Calculated properties

Compound & Space group & System & Functional & Remark & Result \\
\hline
hydroxylated monoclinic HfO2(001), with 7.6 bridging OH per nm², then modified (OH replaced by F: 0.9 per nm²) & - & recoil ejection of F from the surface, F knocked outward at 0° to the surface normal, starting 0.60 Å below the highest atom, 2 F-Hf bonds to the substrate, 1.06 nm² supercell at 0 K & r2SCAN meta-GGA & - & mean length of its F-Hf bonds to the surface (before the kick) 2.13 Å; Bader charge of the kicked F (before the kick) -0.75 e; mean Bader charge of the Hf bonded to it (before the kick) 2.62 e \\
rutile TiO2 & P42/mnm & Tc on Ti's site, charge -1, spin 1, about D2h symmetry, nucleus: Ti with 6 O at 1.93 to 1.99 Å, 3.58 Å from the atom with the most spin, mean of 4 alike & HSE06 hybrid DFT & hardly checked against measurements for such a metal; much of the isotropic part may be the PAW potential's error; the orbital term is left out, and may be large & isotropic ⁴⁷Ti hyperfine coupling a -0.43 MHz \\
reaction Ru(dmpd)2* → Ru(dmpd)* + dmpd* on Ru(10-15) precovered with 5.9 O per nm² & - & 1.69 nm² cell, dmpd: 2,4-dimethylpentadienyl & harmonic transition-state theory on RPBE//rev-vdW-DF2 & the layer rearranges into a higher form than its reference, and a lower one may exist; the search may have missed a lower arrangement of the layer; only an estimate, as no saddle converged; may be too fast, as any rise to the separated fragments isn't counted; DFT didn't follow the whole path & log10 of the reaction probability per collision from the gas (300 °C, if the layer doesn't block it) -15.8 \\
reactant complex of the gas-phase ligand exchange Sc(acac)3 + AlH3 → ScH(acac)2 + AlH2(acac) & - & singlet; acac: acetylacetonate & r²SCAN-D4//ωB97X-D3(BJ) & not checked against measurements & enthalpy at 298 K relative to the separated reactants -105.5 kJ/mol \\
amorphous In-Ga-Zn oxide (In:Ga:Zn = 1:1:4) & - & In atom (bonded to 5 O; to 6 O without the defect; 3.41 Å from the defect) at interstitial H (charge -1; as a hydroxyl; nearest metals Zn at 2.4 Å, Ga at 2.6 Å, Zn at 2.6 Å, Ga at 2.7 Å and Zn at 2.8 Å) & LAK on r²SCAN geometries & such values missed their lab check, which had only other elements; a learned potential made the glass; the structure isn't a minimum in HSE06; it may ionize in a larger cell; metals trap two of the electrons, and in HSE06 such forms are almost never as stable as charge +1; includes a lasting rearrangement of the glass; the sign means little, as η is near 1 & quadrupole coupling C_Q of ¹¹⁵In 253 MHz \\
amorphous InGaZnO$_4$ & - & O atom (bonded to 1 In, 1 Ga and 2 Zn; 2.88 Å from the defect) at an O vacancy holding one H (charge -1; as H on metal; the missing O was bonded to 1 In, 2 Ga and 1 Zn; nearest metals Zn at 1.9 Å, Ga at 1.9 Å, In at 2.5 Å, Ga at 2.9 Å and Ga at 3.1 Å) & HSE06 on r²SCAN geometries & such values missed their lab check; a learned potential made the glass; it may ionize in a larger cell; metals trap two of the electrons, and in HSE06 such forms are almost never as stable as charge +1; includes a lasting rearrangement of the glass & quadrupole coupling C_Q of ¹⁷O 2.45 MHz \\
amorphous In$_2$O$_3$ & - & O atom (bonded to 3 In; 3.69 Å from the defect) at interstitial H (charge +1; as a hydroxyl; nearest metals In at 2.6 Å, In at 2.7 Å, In at 3.1 Å, In at 3.3 Å and In at 3.4 Å) & r2SCAN meta-GGA & such values missed their lab check; a learned potential made the glass; includes a lasting rearrangement of the glass & quadrupole coupling C_Q of ¹⁷O 5.08 MHz; field-gradient asymmetry η 0.68 \\
HfZrO4 & Pc & Si on Hf's site next to a vacancy of O, polar orthorhombic phase, Hf and Zr in alternate (001) planes, charge -1, spin 1/2, on the O site with 2 Hf and 1 Zr at a mean 2.11 Å, about C1 symmetry, nucleus: Si with 2 O at 1.72 to 1.73 Å, part of the defect and with the most spin & DD-PBE0 on HSE06 geometries & - & net spin on the atom (in its Voronoi cell) 0.463 electrons \\
clean GaAs(110) surface & - & reaction PH3(g) → PH2* + H* (dissociative adsorption; PH2 goes to the Ga atom and H to the Bi atom) at two bonded surface atoms (bare Ga and bare Bi), periodic surface cell, 1.35 nm² & ωB97M-V//r²SCAN+rVV10 & not checked against measurements & adsorption energy before reaction (negative if bound) -0.77 eV; reaction energy (from the separated reactants to the product) 0.14 eV \\
substitutional Ni at the Ti site 5.1 Å below the Si/Ti-terminated TiSi(210) surface & - & b < c < a setting & r²SCAN+rVV10 on rescaled rev-vdW-DF2 geometries & the same calculation in rev-vdW-DF2 missed its lab check on pure metals & substitution energy (Ni taken from ferromagnetic solid Ni, Ti returned to solid Ti) 2.42 eV \\
amorphous SiBCN with 8% H (modelled as Si28B24N54C8H10) & - & one Xe atom, at one cell's bottleneck, in a ring of 5 Si, 2 B, 2 C and 5 N atoms, centred 1.78 Å from the nearest atom of the undisturbed glass, closest contact Xe to B 2.46 Å & r²SCAN+rVV10 & the glass is a bond-switching model & length of the hop over the barrier 10.9 Å; largest net move of an atom of the glass in the hop over the barrier 1.5 Å; barrier of that single hop from its shallower side (at coarser settings) 3.59 eV; barrier of that single hop from its deeper side (at coarser settings) 3.62 eV \\
amorphous oxide with a metal composition of In:Ga:Zn = 2:1:3 & - & O atom (bonded to 3 In; to 3 In and 1 Zn without the defect; 2.93 Å from the defect) at an O vacancy with one H 3.7 Å away (charge +1; as H on metal; the missing O was bonded to 3 In and 2 Zn; the metals nearest to the vacant site are Zn at 2.2 Å, In at 2.2 Å, In at 2.3 Å, In at 2.5 Å and Zn at 2.5 Å) & HSE06 on r²SCAN geometries & such values missed their lab check; a learned potential made the glass & quadrupole coupling C_Q of ¹⁷O 5.32 MHz \\